DFT results

| formula | symmetry | system | theory | remark | result |
|---|---|---|---|---|---|
| In2TeS4 | C2/m | - | rVV10 | - | enthalpy of formation -0.4 eV/atom |
| Al2In4N3P3 | C222 | - | r2SCAN | - | volumetric mass density 4.917 g/cc; average distance from each atom to its closest neighbor 2.178 Å; a 5.244 Å; lattice constant b 15.94 Å; lattice parameter c 5.238 Å; average distance from the In site to its 4 nearest neighbors 2.359 Å |
| PtPN | P213 | - | MACE-MPA-0 (machine-learned potential) | - | transverse sound velocity vt of the polycrystalline aggregate 1.987 km/s; θD from elastic constants 284.4 K |
| Al7NAs6 | R3 | - | r2SCAN+D3(BJ)-ATM | - | atomic volume 20 Å³ per atom |
| Zn3Cd2S2Te3 | R3m | (0001) plane strained biaxially by +2.4% | Stillinger-Weber (force field) | - | total energy per atom referenced to zero strain 10.34 meV/atom; direction-averaged in-plane stress σip (positive for tension) 2.446 GPa |
| MoW3NbC5 | P3m1 | - | rSCAN | doubtful: it includes the strain energy of another functional's geometry | enthalpy of formation -0.3 eV/atom |
| In2AlGa3As4P2 | Cm | - | r2SCAN | - | atomic volume 24 Å³ per atom |
| Si2CSn | Fmm2 | -1.5% biaxial strain in the (010) plane | BEEF-vdW | without LO-TO splitting | highest optical phonon frequency at Γ 675 cm^-1 |
| AgCoBa2C | P4/mmm | at 1.5 gigapascals | MACE-MPA-0 (machine-learned potential) | - | lowest zone-centre optic mode frequency (negative when imaginary) 17.59 cm^-1 |
| In4As2NP | Cm | under uniaxial strain of +3% in the [001] direction | HSE06 | - | atomic volume 24 Å³ per atom |
| YAg2GaS4 | I-4 | - | HSE12s | - | elastic constant C13 51.44 GPa; elastic constant C33 74.86 GPa; elastic constant C44 16.44 GPa; isotropic Poisson ratio (VRH) 0.389; polycrystalline longitudinal sound velocity 4.147 km/s; transverse sound velocity vt of the polycrystalline aggregate 1.765 km/s |
| Ti3Ta2C2N3 | P-6m2 | - | r2SCAN+D3(BJ) | - | atomic volume 10 Å³ per atom |
| cubic perovskite BaMoO3 | Pm-3m | +3.6% biaxial strain in the (001) plane | r2SCAN | - | atomic volume 14 Å³ per atom |
| Ba2RuAlO6 | Fm-3m | - | HSE12 | not the ground state | total magnetic moment per atom 0.3 Bohr magnetons per atom |
| InAl3PSb3 | R3m | -2% uniaxial strain along [11-20] | HSE06 | - | calculated VBM–CBM gap 0.9 eV |
| NiSr2BaO4 | C2/c | at 5 gigapascals | PBEsol | without LO-TO splitting | highest optical phonon frequency at Γ 645 cm^-1 |
| LiAgCu | Imm2 | - | HSE06 | - | atomic volume 15 Å³ per atom |
| TiIn3 | I4/mmm | - | WC | - | lowest zone-centre optic mode frequency (negative when imaginary) 81.66 cm^-1 |
| BaSi3In | Fmm2 | - | PET-OMat-S (machine-learned potential) | - | atomic volume 24 Å³ per atom |
| AlPt2Ti2Sb | I-42d | - | PBEsol | - | calculated min. direct gap 0.771 eV |
| HgSnSrO2Br2 | Cm | - | mTASK | - | conduction-band effective mass 1.13 m_0 |
| TiHfSi | P4/nmm | - | mBEEF | - | DOS near EF (about ±0.2 eV) 0.778 states/eV per atom |
| ScAgCuIn | F-43m | - | r2SCAN | - | enthalpy of formation -0.3 eV/atom |
| HgKTlTe | F-43m | - | r2SCAN | - | enthalpy of formation -0.6 eV/atom |